DFT results

* tetragonal MgZrPt2Sb2 in I-42d, 121Sb Mössbauer parameters: r2SCAN meta-GGA Sb IS vs. InSb 1.85 mm/s, e²qQ for Sb 3.56 mm/s, zz component of the Sb electric-field-gradient tensor in its principal axis system -8.12 ×10²¹ V/m², (Vxx − Vyy)/Vzz at the Sb site 0.77
* hexagonal SrRh6SiSb3 in P-6m2, 121Sb Mössbauer parameters: r2SCAN meta-GGA Sb IS vs. InSb 1.67 mm/s, e²qQ for Sb -5.13 mm/s, zz component of the Sb electric-field-gradient tensor in its principal axis system 11.7 ×10²¹ V/m², (Vxx − Vyy)/Vzz at the Sb site 0.68
* tetragonal Ti4GaSb in P4/mcc, 121Sb Mössbauer parameters: r2SCAN meta-GGA Sb IS vs. InSb 1.58 mm/s, e²qQ for Sb -11.36 mm/s, zz component of the Sb electric-field-gradient tensor in its principal axis system 25.9 ×10²¹ V/m², (Vxx − Vyy)/Vzz at the Sb site 0.00
* tetragonal Ba2Sc2Sb2P in I4/mmm, 121Sb Mössbauer parameters: r2SCAN+rVV10 Sb IS vs. InSb 1.20 mm/s, e²qQ for Sb 0.42 mm/s, zz component of the Sb electric-field-gradient tensor in its principal axis system -0.96 ×10²¹ V/m², (Vxx − Vyy)/Vzz at the Sb site 0.00
* orthorhombic Na4Ag2SbP in Amm2, 121Sb Mössbauer parameters: r2SCAN meta-GGA Sb IS vs. InSb 1.17 mm/s, e²qQ for Sb -3.41 mm/s, zz component of the Sb electric-field-gradient tensor in its principal axis system 7.77 ×10²¹ V/m², (Vxx − Vyy)/Vzz at the Sb site 0.89
* tetragonal BaCu2BiSb in P4/nmm, 121Sb Mössbauer parameters: r2SCAN+rVV10 Sb IS vs. InSb 1.54 mm/s, e²qQ for Sb -0.69 mm/s, zz component of the Sb electric-field-gradient tensor in its principal axis system 1.57 ×10²¹ V/m², (Vxx − Vyy)/Vzz at the Sb site 0.00
* trigonal La3Sb2Se in P-3m1, 121Sb Mössbauer parameters: r2SCAN+rVV10 Sb IS vs. InSb 1.13 mm/s, e²qQ for Sb -0.55 mm/s, zz component of the Sb electric-field-gradient tensor in its principal axis system 1.25 ×10²¹ V/m², (Vxx − Vyy)/Vzz at the Sb site 0.00
* ZnSb in P-1, 121Sb Mössbauer spectrum: r2SCAN+rVV10 Sb IS vs. InSb -0.07 mm/s, e²qQ for Sb -13.15 mm/s, zz component of the Sb electric-field-gradient tensor in its principal axis system 30.0 ×10²¹ V/m², (Vxx − Vyy)/Vzz at the Sb site 0.32
* orthorhombic RaSbO2Br in Cmcm, 121Sb Mössbauer parameters: r2SCAN meta-GGA Sb IS vs. InSb -2.82 mm/s, e²qQ for Sb 12.42 mm/s, zz component of the Sb electric-field-gradient tensor in its principal axis system -28.3 ×10²¹ V/m², (Vxx − Vyy)/Vzz at the Sb site 0.30
* dyscrasite (Ag3Sb) in Pmm2, 121Sb Mössbauer parameters: r2SCAN meta-GGA Sb IS vs. InSb -2.56 mm/s, e²qQ for Sb -5.07 mm/s, zz component of the Sb electric-field-gradient tensor in its principal axis system 11.6 ×10²¹ V/m², (Vxx − Vyy)/Vzz at the Sb site 0.78
* orthorhombic Ba2MgSbAs in Cmc21, 121Sb Mössbauer parameters: r2SCAN+rVV10 Sb IS vs. InSb 1.19 mm/s, e²qQ for Sb 3.82 mm/s, zz component of the Sb electric-field-gradient tensor in its principal axis system -8.72 ×10²¹ V/m², (Vxx − Vyy)/Vzz at the Sb site 0.14
* TiBiSb in Ima2, 121Sb Mössbauer spectrum: r2SCAN meta-GGA Sb IS vs. InSb -0.51 mm/s, e²qQ for Sb 7.50 mm/s, zz component of the Sb electric-field-gradient tensor in its principal axis system -17.1 ×10²¹ V/m², (Vxx − Vyy)/Vzz at the Sb site 0.54